DFT results

At the HISS level, C_O near the a-SiO₂/a-InGaZnO₄ interface (1.2 Å into the amorphous SiO2 from interface 1) (remark: one site in one model; includes a wider rearrangement of the stack; an unsure charge correction; its depth differs with its charge; the same calculation in HSE06 missed its lab check) shows an E_t − E_v (+6/+4), a-InGaZnO₄ of 1.55 eV. At the TASK level, N-decorated O vacancy near the interface of amorphous Al₂O₃ on amorphous InGaZnO₄ (6.4 Å into the amorphous InGaZnO4 from interface 1) (remark: one site in one model; a metastable level in HSE06; the glass itself may hold the carrier; the passivant doesn't stay bonded at the defect; includes a wider rearrangement of the stack; an unsure charge correction; its depth differs with its charge; the same calculation in HSE06 missed its lab check) shows an E_t − E_v (+5/+4), a-InGaZnO₄ of 0.27 eV. At the HISS level, C on O's site with added H near the interface of amorphous HfO2 on amorphous InGaZnO4 (6.7 Å into the amorphous InGaZnO4 from interface 1) (remark: one site in one model; one charge is only metastable; the glass itself may hold the carrier; the passivant doesn't stay bonded at the defect; includes a wider rearrangement of the stack; an unsure charge correction; its depth differs with its charge; the same calculation in HSE06 missed its lab check) shows an E_t − E_v (+5/+4), a-InGaZnO₄ of 4.05 eV and an E_t − E_v (+3/+2), a-InGaZnO₄ of 3.62 eV.